Computed values

[r2SCAN+rVV10] 5-coordinated surface site of GaF3 (01-12), top Ga atom (originally bonded to 5 F) carrying 3 H (the surface has 3 F fewer), surface area of 2.01 nm² per cell (remark: a state may be metastable): net Bader charge on the Ga atom = 1.67 e, sum of the Bader charges of the ligands = -1.16 e, outward atomic displacement of Ga = 0.38 Å, minimum bond length of the Ga atom to the surface = 1.94 Å, remaining surface coordination of the Ga atom, ligands excluded = 3